Within optPBE-vdW, Zr$_{2}$Zn$_{2}$GaSn (No. 187) is found to have a ΔH$_{f}$ of -0.33 eV per atom.
Within PBEsol, Cu5Ge (R32) is found to have a ΔH$_{f}$ of -0.03 eV per atom.
Within r2SCAN, CdHgBe$_{4}$S$_{6}$ (No. 156) is found to have a ΔH$_{f}$ of -0.86 eV per atom.
La$_{2}$YAlN (No. 123) was studied in HSE06 (remark: doubtful: it includes the strain energy of another functional's geometry), where its ΔH$_{f}$ equals -0.91 eV per atom.
Within PBEsol, HfTa$_{5}$Sn$_{2}$ (No. 115) is found to have a ΔH$_{f}$ of -0.08 eV per atom.
Within PBEsol, ReCoGe (No. 194) is found to have a ΔH$_{f}$ of 0.12 eV per atom.
Within r2SCAN, Ba$_{6}$Co$_{2}$NiGe$_{3}$ (No. 8) (remark: doubtful) is found to have a ΔH$_{f}$ of -0.30 eV per atom.
Within SevenNet-l3i5 (machine-learned potential), Ca$_{3}$BAsO$_{3}$ (No. 194) is found to have a ΔH$_{f}$ of -2.37 eV per atom.
Within PBEsol, SrGa$_{2}$ (strontium digallide) (No. 141) is found to have a ΔH$_{f}$ of -0.49 eV per atom.
ZnSb$_{2}$S (No. 160) was studied in GAM (remark: doubtful: it includes the strain energy of another functional's geometry), where its ΔH$_{f}$ equals -0.18 eV per atom.
CsKRbIrH$_{6}$ (No. 216) was studied in PBEsol, where its ΔH$_{f}$ equals -0.38 eV per atom.
LaPdAs (No. 63) was studied in PBEsol, where its ΔH$_{f}$ equals -1.26 eV per atom.
ZrCo$_{5}$ (No. 216) was studied in PBEsol, where its ΔH$_{f}$ equals -0.15 eV per atom.
Hf$_{3}$Al$_{5}$B (No. 155) was studied in PBEsol, where its ΔH$_{f}$ equals -0.22 eV per atom.
Within PET-OMat-S (machine-learned potential), LaRhNiZn (R3m) is found to have a ΔH$_{f}$ of -0.47 eV per atom.
Within SOGGA11, Zr$_{4}$V$_{4}$Al$_{3}$Ga (No. 38) is found to have a ΔH$_{f}$ of -0.30 eV per atom.